DFT-LDA gives Pb2In2O5 in P4/mmm a hole effective mass (harmonic mean over directions) of 0.731 mₑ, a stiffness matrix element C11 of 144.4 GPa, a stiffness matrix element C12 of 235.4 GPa, a stiffness matrix element C13 of 80.34 GPa and a stiffness matrix element C33 of 144.1 GPa.
DFT-LDA gives BaSrLaTaO6 in R3 (remark: doubtful) a hole effective mass (harmonic mean over directions) of 1.868 mₑ.
r2SCAN+D3(BJ) predicts that Fr₂Li₂Hg₂TeSe₃ in C2 has a hole effective mass (harmonic mean over directions) of 0.476 mₑ.
r2SCAN+D3(BJ)-ATM gives the lithium sodium tantalum oxide Li₂NaTa₃O₉ in P3̄m1 a hole effective mass (harmonic mean over directions) of 1.682 mₑ.
GLLB-SC gives Hg₂Zn₄S₃Se₃ in P3m1 a hole effective mass (harmonic mean over directions) of 0.286 mₑ.
DFT (PBEsol) predicts that the cesium potassium lithium telluride CsKLi₂Te₂ in P4mm has a hole effective mass (harmonic mean over directions) of 0.713 mₑ, a modulus of rigidity (Hill average) of 9.47 GPa, an E_VRH of 23.94 GPa, a stiffness matrix element C11 of 37.11 GPa and a stiffness matrix element C12 of 7.63 GPa.
r2SCAN meta-GGA gives Zn2Hf2SO5 in P1 a hole effective mass (harmonic mean over directions) of 1.403 mₑ, an ω_max(Γ) of the simulation cell of 723.6 1/cm and an E_mix (ref. ZnHfO₃ and ZnHfS₃, both R3c) of 39.58 meV atom⁻¹.
DFT (PBEsol) gives the scandium titanium oxide Sc₄TiO₈ in C2/m a hole effective mass (harmonic mean over directions) of 1.621 mₑ.